At the r2SCAN level, As<sub>4</sub>CoO<sub>32</sub>Pr<sub>8</sub>V<sub>3</sub> (No. 121) (remark: 4f moments left out) shows a magnetic moment of 0.08 μB/atom. According to r2SCAN, Na2Ti4Nb4VN11 (R-3m) (remark: the magnetic order is undecided) has a magnetic moment of 0.00 μB/atom. At the r2SCAN level, Zr4NbHgCdTlB8 (P31m) shows a magnetic moment of 0.00 μB/atom. According to r²SCAN+rVV10, Ga2S3 (P63cm) has a magnetic moment of 0.00 μB/atom. According to r2SCAN, Nb<sub>4</sub>O<sub>5</sub> (No. 65) has a magnetic moment of 0.00 μB/atom. According to r2SCAN, Na4TeO5 (P-1) has a magnetic moment of 0.00 μB/atom. At the r2SCAN level, Mg2Ti3Pt23 (P2/m) shows a magnetic moment of 0.00 μB/atom. At the r²SCANh level, Al<sub>14</sub>As<sub>27</sub>Ga<sub>13</sub>Ge<sub>2</sub> (No. 146) shows a magnetic moment of 0.00 μB/atom. According to r2SCAN, BeCd<sub>2</sub>Se<sub>4</sub>Zn (No. 31) has a magnetic moment of 0.00 μB/atom. According to r2SCAN, As<sub>6</sub>Ru<sub>7</sub>Sc<sub>4</sub> (No. 229) (remark: the magnetic order is undecided) has a magnetic moment of 0.04 μB/atom. At the r2SCAN level, SrLa8ThAl2N5 (P4/mmm) (remark: the magnetic order is undecided) shows a magnetic moment of 0.04 μB/atom. At the r2SCAN level, NaTaN2 (R-3m) shows a magnetic moment of 0.00 μB/atom.